Calculated properties

crystal & system & functional & remark & ΔΔE_ads vs. clean surface (positive = weaker binding) [eV] \\
\hline
Ru/Si-terminated CsCl-type RuSi(110) precovered with 14.4 F per nm², with SiH3SiH2 adsorbed & in-plane cell area 0.97 nm² & optB88-vdW//rev-vdW-DF2 & the same calculation in rev-vdW-DF2 missed its lab check on clean surfaces; the surface itself rearranges; the layer rearranges into a lower form than its reference; an adsorbed state may be short-lived; a bond is so stretched that an adsorbate may be little more than its pieces; the search may have missed a lower arrangement of the layer; may include a further rebuilding of the surface; the layer is metastable; the clean surface was searched harder than the layer & 2.52 \\
AlCl3 adsorbed on Al-terminated Al3Ta(110) precovered with 15.1 F per nm² & in-plane cell area 1.4 nm² & rev-vdW-DF2 & this method missed its lab check on clean surfaces; the surface itself rearranges; the layer rearranges into a lower form than its reference; it may split as it lands; the search may have missed a lower arrangement of the layer; may include a further rebuilding of the surface; it binds differently on the clean surface & 0.88 \\
NH2NH* on dmpd-precovered Ru(0001) (1.3 dmpd/nm²) & 1.59 nm² cell, dmpd: 2,4-dimethylpentadienyl & rev-vdW-DF2 & this method missed its lab check on clean surfaces; the clean surface's cell may differ in width & 0.30 \\
Al(CH3)2Cl adsorbed on Al/Ni-terminated NiAl(110) precovered with 3.0 (EtCp) per nm² & 1.64 nm² cell & rev-vdW-DF2 & this method missed its lab check on clean surfaces; it may split as it lands; the clean surface's cell may differ in width; it binds differently on the clean surface & 0.17 \\
Rh(Me-amd)(CO)2 adsorbed on Rh(111) precovered with 7.6 CO per nm² & 1.57 nm² cell, Me-amd: N,N'-dimethylacetamidinate & optB88-vdW//rev-vdW-DF2 & the same calculation in rev-vdW-DF2 missed its lab check on clean surfaces; a ligand is bound by another atom than usual & 0.91 \\
atomic I adsorbed on Si-terminated C54-TiSi2(111) precovered with 1.7 C6H6 per nm² & in-plane cell area 1.82 nm² & r2SCAN+rVV10//rev-vdW-DF2 & the same calculation in rev-vdW-DF2 missed its lab check on clean surfaces; the clean surface's cell may differ in width & -0.09 \\
F-precovered Ir(211) (12.8 F per nm²) with adsorbed BH2 & in-plane cell area 1.09 nm² & rev-vdW-DF2 & this method missed its lab check on clean surfaces; a bond is so stretched that an adsorbate may be little more than its pieces; the layer rearranges into a higher form than its reference, and a lower one may exist; an adsorbed state may be short-lived & 0.59 \\
O-precovered Mo(110) (10.7 O per nm²) with adsorbed CH2CH2I & in-plane cell area 1.12 nm² & r2SCAN+rVV10//rev-vdW-DF2 & the same calculation in rev-vdW-DF2 missed its lab check on clean surfaces; the layer rearranges into a higher form than its reference, and a lower one may exist; an adsorbed state may be short-lived; the layer has a lower arrangement that the search missed & -0.04 \\
SiH3SiH2 on NiSi(111) (Ni/Si termination) precovered by N,N′-diisopropylacetamidinate at 1.3 per nm² & 1.54 nm² cell, iPr-amd: N,N'-diisopropylacetamidinate & rev-vdW-DF2 & this method missed its lab check on clean surfaces; the clean surface's cell may differ in width & -0.07 \\
MoF5 adsorbed on Si-terminated Mo3Si(110) precovered with 14.8 H per nm² & in-plane cell area 1.35 nm² & RPBE//rev-vdW-DF2 & the same calculation in rev-vdW-DF2 missed its lab check on clean surfaces; the layer rearranges into a higher form than its reference, and a lower one may exist; it may split as it lands; an adsorbed state may be short-lived & 0.32 \\
SiH4 on amidinate-precovered (1.3 iPr-amd nm⁻²) Si-terminated CoSi2(111) & 1.49 nm² cell, iPr-amd: N,N'-diisopropylacetamidinate & rev-vdW-DF2 & this method missed its lab check on clean surfaces; the clean surface's cell may differ in width & -0.03 \\
Ru(dmbd)(CO)3 adsorbed on Al-terminated RuAl(100) precovered with 6.2 CH3 per nm² & 1.61 nm² cell, dmbd: 2,3-dimethylbutadiene & rev-vdW-DF2 & this method missed its lab check on clean surfaces; it binds differently on the clean surface & 0.64 \\
SiH2Cl2 adsorbed on Si-terminated NbSi2(10-12) precovered with 16.3 F per nm² & in-plane cell area 1.53 nm² & optB88-vdW//rev-vdW-DF2 & the same calculation in rev-vdW-DF2 missed its lab check on clean surfaces; the surface itself rearranges; the layer rearranges into a lower form than its reference; it may split as it lands; an adsorbed state may be short-lived; may include a further rebuilding of the surface; it binds differently on the clean surface & 0.26 \\
Cu(hfac)(vtms) adsorbed on Al-terminated θ-CuAl2(001) precovered with 5.5 C2H5 per nm² & 1.83 nm² cell, hfac: hexafluoroacetylacetonate, vtms: vinyltrimethylsilane, SiC5H12 & optB88-vdW//rev-vdW-DF2 & the same calculation in rev-vdW-DF2 missed its lab check on clean surfaces; the surface itself rearranges; it may split as it lands; it binds differently on the clean surface & 2.46 \\
Al(CH3)2Cl/Al3Sc(111) (Al/Sc termination, acac precoverage 2.5 × 10¹⁴ cm⁻²) & 2.03 nm² cell, acac: acetylacetonate & r2SCAN+rVV10//rev-vdW-DF2 & the same calculation in rev-vdW-DF2 missed its lab check on clean surfaces; an adsorbed state may be short-lived; the clean surface's cell may differ in width; it binds differently on the clean surface & 0.25 \\
Ni(CH2CHCH2)Cp adsorbed on Si-terminated NiSi2(111) precovered with 15.6 Ni per nm² & 1.15 nm² cell & r2SCAN+rVV10//rev-vdW-DF2 & the same calculation in rev-vdW-DF2 missed its lab check on clean surfaces; it binds differently on the clean surface & -0.88 \\
SiH3CH3 adsorbed on Si-terminated IrSi(011) (axes b < a < c) precovered with 8.9 CH3 per nm² & 1.57 nm² cell & RPBE//rev-vdW-DF2 & the same calculation in rev-vdW-DF2 missed its lab check on clean surfaces; the layer rearranges into a lower form than its reference; it may split as it lands & 0.01 \\
H2 adsorbed on Si-terminated PtSi(011) (axes b < a < c) precovered with 12.7 Pt per nm² & 1.58 nm² cell & RPBE//rev-vdW-DF2 & the same calculation in rev-vdW-DF2 missed its lab check on clean surfaces; the surface itself rearranges; the layer rearranges into a lower form than its reference; it may split as it lands; an adsorbed state may be short-lived; the layer is metastable; it binds differently on the clean surface & 0.09 \\
MoBr4(ads) on Si-terminated t-MoSi2(112) (Cl precoverage = 8.1 nm⁻²) & in-plane cell area 1.24 nm² & r2SCAN+rVV10//rev-vdW-DF2 & the same calculation in rev-vdW-DF2 missed its lab check on clean surfaces; the surface itself rearranges; it may split as it lands; the layer has a lower arrangement that the search missed; may include a further rebuilding of the surface; it binds differently on the clean surface & 2.56 \\
TiBr4 adsorbed on Al-terminated γ-TiAl(110) precovered with 8.8 CH3 per nm² & in-plane cell area 1.37 nm² & optB88-vdW//rev-vdW-DF2 & the same calculation in rev-vdW-DF2 missed its lab check on clean surfaces; the surface itself rearranges; the layer rearranges into a lower form than its reference; the search may have missed a lower arrangement of the layer; may include a further rebuilding of the surface; the layer is metastable; it binds differently on the clean surface & 1.59 \\